## amorphous SiO2 with a surface OH density of 4.1 nm⁻², band of the C-C stretch of CH bonded to two C and Ru (mixed with the bend of CH bonded to two C and Ru; 3 modes per cell) at the reacting site before the step O-H* + O-Ru(EtCp)* → (O)2Ru* + EtCpH (earlier: Ru(EtCp)(dmpd) binds at O-H and loses dmpd as Hdmpd; dmpd = 2,4-dimethylpentadienyl), 1.5 nm² cell
r²SCAN+rVV10 results
remark: not checked against measurements; one small patch, and a learned potential made the glass
infrared intensity (per cell, field normal to the surface): 2.9 km/mol